{"compound": "bixbyite In2O3", "system": "point defect Rh_In, charge +2, spin 1, on the In site with 6 O at a mean 2.18 Å, about Ci symmetry, nucleus: In with 6 O at 2.12 to 2.28 Å, 3.35 Å from the atom with the most spin, mean of 2 alike", "method": "HSE06 hybrid DFT", "remark": "the isotropic part lacks core polarization", "isotropic ¹¹⁵In hyperfine coupling a [MHz]": -4.73, "axial ¹¹⁵In hyperfine coupling b (A∥ = a + 2b) [MHz]": 0.35}